Compound; Space group; System; Theory; Result
Ti₃VMo₄Pd₄; I4mm, #107; -; DFT (r2SCAN); "density of states within about 0.4 eV of the Fermi level 0.620 states/eV per atom; energy of mixing from VMoPd and TiMoPd in the P4/nmm structure -3.083 meV/atom"
Ca₂Pd₉Sb₄; P3̄m1, #164; neutral interstitial palladium (Pdᵢ), simulation box of 45 atoms; DFT (PBEsol); density of states within about 0.4 eV of the Fermi level 0.477 states/eV per atom
TaWCr₂; P4/mmm, #123; -; hybrid DFT (HSE06); density of states within about 0.4 eV of the Fermi level 0.522 states/eV per atom
Ti₅Si₄; P4₁2₁2, #92; germanium-on-silicon substitution (Ge_Si) (site 2 of 2), 1-in-16 replacement; HSE12s; density of states within about 0.4 eV of the Fermi level 0.460 states/eV per atom
Zr₅Ge₄; P6₃/mcm, #193; scandium-on-zirconium substitution (Sc_Zr) (8-fold site), 1-in-20 replacement; DFT (r2SCAN); density of states within about 0.4 eV of the Fermi level 0.531 states/eV per atom
LaAgZn₂; Fm3̄m, #225; neutral lanthanum monovacancy (V_La), simulation box of 32 atoms; DFT (r2SCAN); density of states within about 0.4 eV of the Fermi level 0.553 states/eV per atom
TaMn₂B₄; Immm, #71; phosphorus-on-boron substitution (P_B) (3-fold site), 1-in-20 replacement; DFT (PBEsol); "density of states within about 0.4 eV of the Fermi level 0.378 states/eV per atom; net spin moment of the cell 17.86 μB; largest spin moment on one atom 1.895 μB"
Ag₂CuAl₂; R3m, #160; palladium-on-copper substitution (Pd_Cu), 1-in-7 replacement; DFT (r2SCAN); density of states within about 0.4 eV of the Fermi level 0.290 states/eV per atom
Ag₄Cu; P4/mmm, #123; -; DFT-LDA; density of states within about 0.4 eV of the Fermi level 0.278 states/eV per atom
Sr₈Sb₅Te; I4̄, #82; -; hybrid DFT (HSE06); density of states within about 0.4 eV of the Fermi level 0.488 states/eV per atom
4Hc-tantalum(IV) selenide; -; germanium-on-selenium substitution (Ge_Se) (site 2 of 4), doped with 12.5% germanium; hybrid DFT (HSE06); density of states within about 0.4 eV of the Fermi level 0.505 states/eV per atom
CaMnFeSi2; I-4m2; Ge substituting for Si, 10% Ge; DFT (PBEsol); "density of states within about 0.4 eV of the Fermi level 0.630 states/eV per atom; spin polarisation near the Fermi level -29.70 %; net spin moment of the cell 15.04 μB; largest spin moment on one atom 2.020 μB"
C15 TiCo₂; Fd3̄m, #227; germanium-on-titanium substitution (Ge_Ti), doped with 25% germanium; DFT-LDA; density of states within about 0.4 eV of the Fermi level 1.329 states/eV per atom
Y₄ScP₅; I4/m, #87; neutral phosphorus monovacancy (V_P) (next to 2 Sc and 4 Y), simulation box of 30 atoms; DFT (r2SCAN); density of states within about 0.4 eV of the Fermi level 0.215 states/eV per atom
ZrWTi₃C₅; R3m, #160; niobium-on-zirconium substitution (Nb_Zr), 1-in-4 replacement; hybrid DFT (HSE06); density of states within about 0.4 eV of the Fermi level 0.203 states/eV per atom
BaCaRh₂Ge₂; P4mm, #99; neutral rhodium monovacancy (V_Rh), simulation box of 24 atoms; hybrid DFT (HSE06); density of states within about 0.4 eV of the Fermi level 0.453 states/eV per atom
Y₂AuZn₇; P4̄m2, #115; neutral yttrium monovacancy (V_Y), simulation box of 30 atoms; hybrid DFT (HSE06); density of states within about 0.4 eV of the Fermi level 0.443 states/eV per atom
Pt2Pd; I4/mmm; neutral Pd vacancy, 27-atom cell; DFT (r2SCAN); density of states within about 0.4 eV of the Fermi level 1.412 states/eV per atom
ZrTa₂Pt₂Se₁₀; P3m1, #156; antimony-on-platinum substitution (Sb_Pt) (site 2 of 2), 1-in-6 replacement; DFT-LDA; density of states within about 0.4 eV of the Fermi level 0.366 states/eV per atom
MnAu₄Al₂; I4/mmm, #139; -; hybrid DFT (HSE06); "density of states within about 0.4 eV of the Fermi level 0.261 states/eV per atom; largest spin moment on one atom 4.208 μB"
V8Ru; I4/mmm; -; HSE12s; density of states within about 0.4 eV of the Fermi level 1.001 states/eV per atom
Y₂PtZn₃; Pmm2, #25; -; OFR2; density of states within about 0.4 eV of the Fermi level 0.623 states/eV per atom
Zr₅NbB₃C₂; C2/m, #12; -; DFT (r2SCAN); "density of states within about 0.4 eV of the Fermi level 0.353 states/eV per atom; energy of mixing from Zr5NbC5 and Zr5NbB5 in the C2/m structure -35.65 meV/atom"
ZrMo₃S₈; P6̄m2, #187; tungsten-on-molybdenum substitution (W_Mo) (site 2 of 2), 1-in-9 replacement; HISS; density of states within about 0.4 eV of the Fermi level 0.089 states/eV per atom